Simulation summary

- ordered InP<sub>0.2</sub>As<sub>0.4</sub>Sb<sub>0.4</sub> (R3m, rhombohedral), (0001)-plane biaxial strain: +2%: PBE lattice constant a 4.559 angstrom, unit cell dimension c 54.24 angstrom, density ρ 5.094 g/cm³, average nearest-neighbor distance 2.716 angstrom, min. P–1NN distance 2.581 angstrom, longest P–neighbour distance in the first coordination sphere 2.726 angstrom
- Sb2FeGaO6 (R3), -3% biaxial strain in the (0001) plane: PBEsol ε<sub>zz</sub> (z normal to the (0001) plane) 1.321 %